Simulation summary

1. B3 BeS, self-localized hole: DFT (r2SCAN) (remark: no self-trapped carrier was found) trapping energy 0.00 eV
2. tetragonal BaCuSF [P4/nmm, No. 129], small electron polaron: DFT (r2SCAN) (remark: no self-trapped carrier was found) trapping energy 0.00 eV
3. orthorhombic BiScO$_4$ [Cmmm, No. 65], small electron polaron: DFT (r2SCAN) (remark: no self-trapped carrier was found) trapping energy 0.00 eV
4. monoclinic RbBiCr$_4$O$_{14}$ [P2$_1$/c, No. 14], small electron polaron: DFT (r2SCAN) trapping energy 0.63 eV, E$_c$ − E$_t$ 1.36 eV, distortion energy E$_{dist}$ 0.73 eV, hopping energy barrier E$_{hop}$ 0.24 eV
5. rhombohedral BaPbF$_6$ [R-3, No. 148], self-localized hole: DFT (r2SCAN) trapping energy 1.52 eV, level energy relative to the VBM (E − E$_{VBM}$) 4.11 eV, distortion energy E$_{dist}$ 2.59 eV
6. hexagonal SrAgP [P6$_3$/mmc, No. 194], small electron polaron: DFT (r2SCAN) (remark: no self-trapped carrier was found) trapping energy 0.00 eV
7. orthorhombic CsErCdTe$_3$ [Cmcm, No. 63], self-localized hole: r²SCAN+rVV10 (remark: no self-trapped carrier was found) trapping energy 0.00 eV
8. monoclinic LiTlNd$_2$Mo$_4$O$_{16}$ [C2/c, No. 15], small electron polaron: DFT (r2SCAN) trapping energy 0.88 eV, E$_c$ − E$_t$ 1.95 eV, distortion energy E$_{dist}$ 1.07 eV, hopping energy barrier E$_{hop}$ 0.33 eV
9. KSc2F7 [Cmmm], self-trapped electron: DFT (r2SCAN) trapping energy 0.97 eV, E$_c$ − E$_t$ 2.45 eV, distortion energy E$_{dist}$ 1.48 eV, hopping energy barrier E$_{hop}$ 0.34 eV
10. Sr2TiO(PO4)2 [Cc], self-trapped hole: DFT (r2SCAN) trapping energy 0.93 eV, level energy relative to the VBM (E − E$_{VBM}$) 2.31 eV, distortion energy E$_{dist}$ 1.38 eV
11. F6 Na2 Rb1 Tm1 [R3], small electron polaron: DFT (r2SCAN) (remark: no self-trapped carrier was found) trapping energy 0.00 eV
12. triclinic ordered AgCd$_{0.5}$Zn$_{1.5}$GaS$_4$ [P1, No. 1], small electron polaron: DFT (r2SCAN) (remark: no self-trapped carrier was found) trapping energy 0.00 eV
13. β-PbO, self-localized hole: r²SCAN+rVV10 trapping energy 0.27 eV, level energy relative to the VBM (E − E$_{VBM}$) 0.95 eV, distortion energy E$_{dist}$ 0.68 eV, hopping energy barrier E$_{hop}$ 0.06 eV
14. Ga2GeSe [I-42d], self-trapped electron: DFT (r2SCAN) (remark: no self-trapped carrier was found) trapping energy 0.00 eV
15. monoclinic ordered CaSe$_{0.2}$S$_{0.8}$ [C2/m, No. 12], small electron polaron: DFT (r2SCAN) (remark: no self-trapped carrier was found) trapping energy 0.00 eV
16. orthorhombic Mg$_2$VN$_3$ [Cmc2$_1$, No. 36], small electron polaron: DFT (r2SCAN) trapping energy 0.04 eV, E$_c$ − E$_t$ 0.47 eV, distortion energy E$_{dist}$ 0.43 eV